Calculated properties

We ran r²SCAN on orthorhombic yttrium hafnium phosphide (YHf2P3) (Immm) and found that its plasma frequency is 5.55 eV, its rms band velocity at the Fermi level is 8.57 ×10⁵ m/s, its ρ0 × λ is 14.0 ×10⁻¹⁶ Ω m², its minimum plasma frequency is 5.14 eV, its largest principal plasma frequency is 5.88 eV and its best-axis ρλ is 12.4 ×10⁻¹⁶ Ω m². We ran r²SCAN on Ba2PdZn6Al (R-3m) and found that its plasma frequency is 2.86 eV, its rms band velocity at the Fermi level is 3.87 ×10⁵ m/s, its ρ0 × λ is 24.7 ×10⁻¹⁶ Ω m², its minimum plasma frequency is 2.84 eV, its largest principal plasma frequency is 2.91 eV and its best-axis ρλ is 23.8 ×10⁻¹⁶ Ω m². When CaRh2 (Fd-3m) is calculated with r²SCAN, the plasma frequency is 4.75 eV, the rms band velocity at the Fermi level is 3.61 ×10⁵ m/s and the ρ0 × λ is 9.30 ×10⁻¹⁶ Ω m². When cubic CaLaPdZn intermetallic (F-43m) is calculated with r²SCAN, the plasma frequency is 4.63 eV, the rms band velocity at the Fermi level is 5.32 ×10⁵ m/s and the ρ0 × λ is 12.7 ×10⁻¹⁶ Ω m². When monoclinic lanthanum tin telluride (La3SnTe2) (C2/c) is calculated with r²SCAN+rVV10, the plasma frequency is 3.08 eV, the rms band velocity at the Fermi level is 5.82 ×10⁵ m/s, the ρ0 × λ is 30.7 ×10⁻¹⁶ Ω m², the minimum plasma frequency is 2.92 eV, the largest principal plasma frequency is 3.20 eV and the best-axis ρλ is 28.6 ×10⁻¹⁶ Ω m². We ran r²SCAN on tetragonal BaMgZnIn2 intermetallic (I-4m2) and found that its plasma frequency is 4.75 eV, its rms band velocity at the Fermi level is 7.76 ×10⁵ m/s, its ρ0 × λ is 17.5 ×10⁻¹⁶ Ω m², its minimum plasma frequency is 4.58 eV, its largest principal plasma frequency is 5.08 eV and its best-axis ρλ is 16.6 ×10⁻¹⁶ Ω m². We ran r²SCAN on orthorhombic Sr2Pt5Ga4 intermetallic (Fmmm) and found that its plasma frequency is 3.50 eV, its rms band velocity at the Fermi level is 5.57 ×10⁵ m/s, its ρ0 × λ is 24.3 ×10⁻¹⁶ Ω m², its minimum plasma frequency is 2.21 eV, its largest principal plasma frequency is 4.77 eV and its best-axis ρλ is 14.1 ×10⁻¹⁶ Ω m². We ran r²SCAN+rVV10 on monoclinic PdS2Se4Ta2 (C2/m) and found that its plasma frequency is 1.79 eV, its rms band velocity at the Fermi level is 4.02 ×10⁵ m/s, its ρ0 × λ is 72.0 ×10⁻¹⁶ Ω m², its minimum plasma frequency is 0.29 eV, its largest principal plasma frequency is 2.99 eV and its best-axis ρλ is 27.2 ×10⁻¹⁶ Ω m².